DFT results

We ran SevenNet-0 (machine-learned potential) on InAlAsSb (space group R3m) and found that its formation energy is -0.2 eV/atom.

When a sheet of hexagonal GaS (1 layer) is calculated with PBE+D3(BJ), the calculated smallest direct gap is 2.691 eV. Experiment gives bulk GaS (hexagonal layered, P63/mmc) a smallest direct gap of 3.1 eV.

We ran MACE-MPA-0+D3(BJ) (machine-learned potential) on Ga$_3$AsN$_2$ (space group Cmc2$_1$) and found that its formation energy is -0.3 eV/atom.

We ran DFT-PBEsol on FeNiB (space group Ima2) and found that its density of states within about 0.4 eV of the Fermi level is 0.809 states/eV per atom, its spin polarisation near the Fermi level is -38.87 % and its largest spin moment on one atom is 1.757 μB.

We ran DFT (r2SCAN) on the neutral H$_{\mathrm{i}}$ defect in O'3-NaNiO$_2$ (36-atom cell, from the pure elements) (remark: doubtful: it includes the strain energy of another functional's geometry) and found that its formation energy is 0.5 eV.

We ran DFT-PBE on the (11-20) face of LN-type ZnSnO$_3$ (5.4 Å film) and found that its mean distance to the nearest neighbour is 1.980 Å, its distance between the film's outermost nuclei is 4.778 Å and its shortest distance between two atoms is 1.884 Å.

We ran LAK on CoPdNi$_4$Si$_{12}$ (space group Cmmm) (remark: doubtful: it includes the strain energy of another functional's geometry) and found that its energy of mixing from CoNi2Si6 and PdNi2Si6 in the I4/mmm structure is 9.104 meV/atom.

When AgCu$_5$Sn$_2$ (space group Pmm2) is calculated with MS2 (remark: doubtful: it includes the strain energy of another functional's geometry), the formation energy is 0.0 eV/atom.